## aqueous [Si(C6H4O2)2(OH)2]²⁻ ion, octahedral, singlet, ligand bound by 4 phenolic O; ligand, in any protonation state: catecholate
ωB97M-V/SMD//B3LYP-D4 with no outer waters results
lowest Wiberg bond order from Si to the ligand's phenolic O: 0.47
highest Wiberg bond order from Si to the ligand's phenolic O: 0.48
Wiberg bond order from Si to hydroxide: 0.58